{"compound": "ordered Sc0.125Al0.875N", "space_group": "Cm", "system": "Li replacing Al, atomically ordered alloy, substitution at the 2a Wyckoff site, 4 neighbouring N atoms, average site–N distance 1.91 Å", "method": "DFT (r2SCAN)", "remark": "this charge state isn't settled", "net atomic charge of Li from Bader analysis, defect charge state +3 [e]": 0.86, "net atomic charge of Li from Bader analysis, defect charge state +2 [e]": 0.86, "net atomic charge of Li from Bader analysis, defect charge state +1 [e]": 0.86, "net atomic charge of Li from Bader analysis, defect charge state -2 [e]": 0.87}